Computed values

Task: estimate the HSE06 ΔSCF on r2SCAN+rVV10 geometries result for a surface Hf atom (bonded to 6 O, and to F of the adsorbate; 1.1 Å below the adsorbate-free surface's top heavy atom; one of 2 alike) beside intact adsorbed MoF6 on bare, unpassivated (-111) surface of the monoclinic polymorph of HfO2 (surface coverage 0.76 nm⁻²) (remark: its lab check passed, but had no case like this; at best metastable, as a reacted form is lower; less sure for a transition metal in a compound).
Answer: core-level Hf 4f7/2 binding-energy shift (relative to the substrate's own line) 0.29 eV